r2SCAN+U predicts that rhombohedral Li3Fe2(PO4)3 (R-3, No. 148) has a bulk modulus of 100 GPa.
r2SCAN+U gives triclinic Cs3Mo6O2(PO4)2(P2O7)4 (P-1, No. 2) a bulk modulus of 48 GPa.
r2SCAN predicts that LaCoPN (P4/nmm) has a bulk modulus of 164 GPa.
r2SCAN gives orthorhombic PbZn2(BO3)2 (Pccn, No. 56) a bulk modulus of 51 GPa.
r2SCAN predicts that monoclinic Li5OsO6 (C2/m, No. 12) has a bulk modulus of 94 GPa.
r2SCAN gives orthorhombic ScOsB2 (Pnma, No. 62) a bulk modulus of 240 GPa.
r2SCAN predicts that cubic Laves phase LuIr2 has a bulk modulus of 226 GPa.
r2SCAN predicts that orthorhombic LaNi2Al (Pmmn, No. 59) has a bulk modulus of 83 GPa.
r2SCAN predicts that monoclinic Ca2Mg3Pt2Ga (Cm, No. 8) has a bulk modulus of 55 GPa.
r2SCAN predicts that tetragonal LaRuSiN (P4/nmm, No. 129) has a bulk modulus of 159 GPa.
r2SCAN predicts that cubic Sc6Ga2O (Fm-3m, No. 225) has a bulk modulus of 86 GPa.
r2SCAN predicts that MgCuAgZn (F-43m) has a bulk modulus of 94 GPa.
r2SCAN gives trigonal SrBeAsH (P3m1, No. 156) a bulk modulus of 63 GPa.
r2SCAN predicts that orthorhombic NiMnPdS4 (Imma, No. 74) has a bulk modulus of 98 GPa.
r2SCAN gives cubic Am (Fm-3m, No. 225) a bulk modulus of 24 GPa. Measurements on Am (dhcp) find a bulk modulus of 30 GPa (approximate, diamond anvil cell).
r2SCAN predicts that rhombohedral Ca2Mg17 (R-3m, No. 166) has a bulk modulus of 35 GPa.
r2SCAN+rVV10 gives orthorhombic SrTe2 (Pnma, No. 62) a bulk modulus of 40 GPa.
r2SCAN gives tetragonal Ta5Ru (P4/mmm, No. 123) a bulk modulus of 225 GPa.
r2SCAN+U gives monoclinic RbVF4·2H2O (C2/c, No. 15) a bulk modulus of 25 GPa.
r2SCAN+rVV10 predicts that 1T-SiTe2 has a bulk modulus of 33 GPa.
r2SCAN gives MnCr2Se4 (C2/m) a bulk modulus of 62 GPa.
r2SCAN+rVV10 gives trigonal Cd2SeS (P3m1, No. 156) a bulk modulus of 58 GPa.
r2SCAN gives tetragonal Rh2NbIn (P4/mmm, No. 123) a bulk modulus of 196 GPa.
r2SCAN+rVV10 gives C8H16CuN8Pt (P-1) a bulk modulus of 14 GPa.